Simulation summary

formula & symmetry & case & observed & method & computed energy band gap [eV] \\
\hline
tetragonal Sr2Y2O5 & P4/mmm & in the Sr2Sc2O5 lattice & - & r²SCAN & 3.23 \\
cubic Mg4SiGeO8 & F-43m & +1.5% (001) biaxial strain, out-of-plane dimension fixed & - & HSE & 5.69 \\
gamma-Li3PO4 & - & - & band gap 8.0 eV (γ, single crystal) & HSE & 7.89 \\
tetragonal ThCuSbO & P4/nmm & - & - & HSE & 0.00 \\
rhombohedral In2PbFeCl6 & R-3 & under uniaxial strain of -0.8% in the [11-20] direction & - & MS-B86bl & 0.00 \\
trigonal InAl3P3As & P3m1 & in the GaAl3P3As lattice & - & GGA-PBEsol & 1.22 \\
rhombohedral KAgC2N2 & R-3m & - & - & DD-RSH-CAM & 7.15 \\
tetragonal BaAuZn2Si & I4mm & - & - & GGA-PBEsol & 0.00 \\
triclinic C4H6Cl10Sn4 & P-1 & - & - & HSE06+D3 & 4.10 \\
tetragonal LaCoAl6 & P4/mmm & in the LaCoGa6 lattice & - & GGA-PBEsol & 0.00 \\
tetragonal SrPd2Si2 & P4/nmm & +1.12% shear, axes [001] and [110] & - & r²SCAN+D3(BJ)-ATM & 0.00 \\
tetragonal Cs2RbFeF6 & I4/m & without spin polarization & - & r²SCAN & 0.00 \\
tetragonal MnCu3Te4 & P-42m & in the MnFe3Te4 lattice & - & HSE & 0.00 \\
monoclinic NaZrPO5 & C2/c & - & - & GGA-PBEsol & 4.09 \\
triclinic C11H12FIN4O3 & P1 & at 1 GPa & - & r²SCAN+D3(BJ) & 3.06 \\
Ag2ZnAlTe4 & C2 & - & - & HSE03 & 0.00 \\
monoclinic Mg2V2O7 & C2/m & - & - & WC & 2.50 \\
monoclinic KBrCl6 & C2/m & - & - & r²SCAN & 2.04 \\
MgCd2Zn4Te7 & R3m & at 4 GPa & - & HSE & 2.04 \\
tetragonal Nb4W5 & I4/mmm & - & - & HSE & 0.00 \\
tetragonal PbCdF4 & P4/mmm & at 20 GPa & - & HSE & 4.58 \\
tetragonal YSb2O4Cl & P4/mmm & - & - & HSE & 1.70 \\
orthorhombic Zr2Ti2Fe2As3 & Imm2 & - & - & HSE & 0.00 \\
tetragonal VNi7 & I4/mmm & - & - & OFR2 & 0.00 \\